Compound; Case; Functional; Remark; Result
unpassivated β-Si3N4(0001); "reaction WF5* → WF4* + F* (further dissociation; following WF6 → WF5* + F*; the grafted W is bonded to three N of the surface), 1.50 nm² cell"; transition-state theory on r2SCAN+rVV10; "not checked against measurements; the starting surface has a lower form"; "log10[k(100 °C)/s⁻¹] 2.3; log10[k(200 °C)/s⁻¹] 4.5; log10[k(300 °C)/s⁻¹] 6.0; log10[k(400 °C)/s⁻¹] 7.0"
OH-terminated amorphous SiO2 (4.1 OH nm⁻²); etch step (*O)3SiF + HF(g) + MeOH(g) → (*O)2SiF2 + *OH + CH3OH(g) (HF breaking the Si-O back bond, with MeOH as the proton's relay), at the Si that starts bonded to F at 1.58, O at 1.60, O at 1.61 and O at 1.63 Å, whose 1.63 Å bond breaks, 1.45 nm² cell; transition-state theory on HSE06-D3(BJ)//r2SCAN+rVV10 with a ωB97M-V cluster correction; "r2SCAN+rVV10 missed its lab check on barriers; one patch of a glass that a learned potential made; one site of one small amorphous model; the reference surface relaxed to a lower form; the surface is metastable, as it has a lower form"; "log10 of the rate constant in s⁻¹ for reaction from the adsorbed state at 25 °C 0.5; log10 of the rate constant in s⁻¹ for reaction from the adsorbed state at 250 °C 5.4; log10 of the rate constant in s⁻¹ for reaction from the adsorbed state at 600 °C 7.9"